When the band of the bend of SiH bonded to two N and O (the lower in wavenumber of 2 such; one mode per cell) at the reacting site after the step O-SiMe3* + SiH(NMe2)3 → O-SiH(NMe2)2* + SiMe3(NMe2) (earlier: SiMe3(NMe2) binds at O-H and loses NMe2 as HNMe2) on (101) surface of α-cristobalite SiO2 with 4.9 Q³ silanols/nm² (1.6 nm² surface cell) is calculated with DFT-PBEsol (remark: not checked against measurements; the product may have lower forms), the infrared intensity I_⊥ (per cell, field perpendicular to the surface plane) is 13 km/mol.